DFT results

1. PdNiGeSi [Pmm2], (110) surface, 9.3 Å film: PET-OMat-S (machine-learned potential) surface formation energy 0.7 J m⁻²
2. Ni2Ga3 [P-3m1], (0001) surface, 14.8 Å film: PET-OMat-S (machine-learned potential) surface formation energy 1.4 J m⁻²